DFT results

Zr2TiO6 (space group P-31m) was studied in r2SCAN meta-GGA, where its heat of formation equals -3.4 eV per atom. Within r2SCAN+rVV10, Cu3CdSbS5 (space group P2_1, monoclinic) is found to have a mean atomic volume of 20 Å3/atom. A (21-30)-oriented surface of γ-MoC (space group P-6m2, hexagonal) was studied in r2SCAN meta-GGA, where its γ_surf equals 3.6 J/m2. Within r2SCAN meta-GGA, LaNbSn2 (space group Cmcm, orthorhombic) is found to have a ρ of 7.27 g cm⁻³, a decomposition energy ΔE_d (compound minus competing phases) of 79 meV per atom, a cohesive energy of 4.75 eV per atom and a D(E_F) of 0.69 per eV per atom. Nb2V5Cu3 (space group Pmm2, orthorhombic) was studied in r2SCAN meta-GGA, where its ρ equals 7.55 g cm⁻³, its decomposition energy ΔE_d (compound minus competing phases) equals 36 meV per atom, its cohesive energy equals 4.79 eV per atom and its D(E_F) equals 1.05 per eV per atom. OsSe6 (space group C2) was studied in r2SCAN+rVV10, where its computed direct band gap equals 0.56 eV. Within r2SCAN meta-GGA, a (210)-oriented surface of ZrTc (space group Pm-3m, cubic) is found to have a work function of 3.7 eV. BaI2 (space group Fm-3m) was studied in the relaxation of a second structure type (r2SCAN), where its change in DFT band gap on going to the rutile structure equals 0.31 eV and its volume change on transformation to the rutile structure equals 18.6 %. FeMoO3 (space group C2/m, monoclinic) was studied in r2SCAN+U, where its energy advantage of parallel spin alignment over the best alternative arrangement equals -223 meV per magnetic atom. Within r2SCAN+rVV10, SnGeO4 (space group Pbcn, orthorhombic) is found to have a total magnetic moment per atom of 0.0 μB/atom. Within r2SCANh, KNi2O4 (space group P2_1/m, monoclinic) is found to have a computed direct band gap of 1.44 eV and a ρ of 4.25 g cm⁻³. Sc6ZnGaC2 (space group Fm-3m) was studied in r2SCAN meta-GGA, where its mean atomic volume equals 18 Å3/atom. Within r2SCAN meta-GGA, La2GdO4 (space group P-3m1, trigonal) is found to have a ρ of 6.77 g cm⁻³, a decomposition energy ΔE_d (compound minus competing phases) of 33 meV per atom and a cohesive energy of 6.81 eV per atom. Be5SiC2N2 (space group Pmmn, orthorhombic) was studied in HSE06 hybrid DFT, where its computed direct band gap equals 1.98 eV. A (100)-oriented surface of KTaO3 (space group Pm-3m, cubic) was studied in r2SCAN meta-GGA (remark: may be polar), where its γ_surf equals 1.6 J/m2. Within r2SCAN meta-GGA, BaSrYNbO6 (space group P4_2/n, tetragonal) is found to have a computed energy gap of 3.6 eV. MnScThO5 (space group Pc, monoclinic) was studied in PET-OMat, harmonic, on a structure that the potential relaxed and DFT didn't, where its lowest Γ-point optical phonon frequency from a machine-learned potential (negative if imaginary) equals 33 cm⁻¹, its highest zone-centre mode wavenumber from an ML force field neglecting LO/TO splitting equals 671 cm⁻¹, its lowest vibrational wavenumber among modes that double the unit cell (machine-learned force field, negative when imaginary) equals 14 cm⁻¹, its most negative phonon frequency (MLIP, 0 if no imaginary modes) equals 0 cm⁻¹, its highest phonon frequency from a machine-learned interatomic potential equals 671 cm⁻¹ and its ⟨ω_ph⟩ (ML potential) equals 323 cm⁻¹. Within r2SCAN+rVV10, MgTiTe (space group P3, trigonal) is found to have a total magnetic moment per atom of 0.0 μB/atom. Zr2CrSi2 (space group P4/mbm, tetragonal) was studied in r2SCAN meta-GGA, where its ρ equals 5.63 g cm⁻³, its decomposition energy ΔE_d (compound minus competing phases) equals 95 meV per atom, its cohesive energy equals 5.53 eV per atom and its D(E_F) equals 0.71 per eV per atom. Within r2SCAN+U, MgCoB2O5 (space group P-1, triclinic) is found to have a computed energy gap of 3.6 eV. Within r2SCAN+rVV10, a (101)-oriented surface of Ag2HgGeTe4 (space group I-42m, tetragonal) (remark: perhaps lowered by a distortion) is found to have a γ_surf of 0.4 J/m2. Within r2SCAN+D4, a (0001)-oriented surface of ScOBr (space group R-3m, rhombohedral) is found to have an ionisation energy of 7.2 eV. GeAs2Se5 (space group P2_1, monoclinic) was studied in r2SCAN+rVV10, where its ρ equals 4.77 g cm⁻³, its decomposition energy ΔE_d (compound minus competing phases) equals 25 meV per atom and its cohesive energy equals 3.14 eV per atom. ZnGa2S4 (space group R3m) was studied in r2SCAN meta-GGA, where its modulus of rigidity (G) equals 23 GPa and its Young's modulus equals 59 GPa.